gaseous SFCl, name: chlorofluorosulfur by ωB97M-V//ωB97X-D3(BJ) -> adiabatic ionisation energy 9.65 eV, adiabatic electron affinity (AEA) 1.74 eV
gas-phase ion-pair formation e⁻ + Si(NC4H8) → Si⁻ + NC4H8⁺ (rearranged) + e⁻, ligand: pyrrolidino by PBE0-D3(BJ)//ωB97X-D3(BJ) (remark: not checked against measurements) -> thermochemical threshold Eth(0 K) 7.65 eV
amorphous In-Ga-Zn oxide (In:Ga:Zn = 1:3:2), In atom (neighbours O at 2.18, 2.19, 2.20, 2.21, 2.24 and 2.31 Å; nearest metal In at 3.27 Å; 4.57 Å from the defect) at an O vacancy holding two H (charge +1; as one H on metal and a hydroxyl; the missing O was bonded to 2 Ga and 2 Zn; nearest metals Zn at 1.7 Å, Ga at 1.9 Å, Ga at 2.3 Å, Zn at 2.5 Å and Ga at 3.4 Å) by r2SCAN (remark: not checked against measurements; a learned potential made the glass; it may ionize in a larger cell; this method's Ga and In couplings were 30 to 70% too small in two measured radicals; the isotropic part lacks core polarization; this form is never the stable one in HSE06) -> ¹¹⁵In hyperfine tensor average (Axx + Ayy + Azz)/3 310 MHz, ¹¹⁵In hyperfine interaction along the principal axis of weakest coupling 307 MHz, second-strongest principal hyperfine coupling to the indium-115 nucleus 307 MHz, ¹¹⁵In hyperfine interaction along the principal axis of strongest coupling 317 MHz
gas-phase ion-pair formation e⁻ + GaMe3(CO) → GaMe3⁻ + CO⁺ + e⁻ by B2GP-PLYP-D3(BJ)//ωB97X-D3(BJ) (remark: not checked against measurements) -> thermochemical threshold Eth(0 K) 14.40 eV
CsCl-type ScAl, (111) single crystal, in-plane transport perpendicular to [10-1], fully diffuse surface scattering (p = 0) by r2SCAN + a Boltzmann size-effect model (remark: not checked against measurements; its bulk resistivity comes from a calculation that missed its lab check) -> electrical resistivity as a 5 nm thin film at 295 K 31.1 μΩ·cm, electrical resistivity as a 10 nm thin film at 295 K 23.2 μΩ·cm, electrical resistivity as a 20 nm thin film at 295 K 18.8 μΩ·cm
SiH3(NEt2) adsorbed on amorphous SiO2 with 4.1 OH per nm², molecularly adsorbed at 0.69 per nm² by r2SCAN+rVV10 (remark: one small patch, and a learned potential made the glass; the surface is metastable, as it has a lower form) -> E_def(surface) 0.17 eV, adsorbate distortion energy 0.07 eV, interaction energy of the deformed adsorbate and surface -1.18 eV, nonlocal correlation contribution to the adsorption energy (dispersion) -0.37 eV
Cu at the Σ11 (113)[1-10] STGB in fcc Ir, sitting substitutionally on Ir positions, solute excess counted as 1.17 solute atoms per nm² by r2SCAN -> minimum Cu-Ir distance 2.55 Å, Bader charge on the copper solute 0.38 e, solute-induced expansion normal to the boundary (relative to the clean boundary) -0.02 Å
aluminium antimonide (AlSb) (F-43m, #216), W_Al by r2SCAN+rVV10 -> QTAIM charge of the W atom with the defect in the +1 charge state 0.60 e, QTAIM charge of the W atom with the defect in the 0 charge state 0.51 e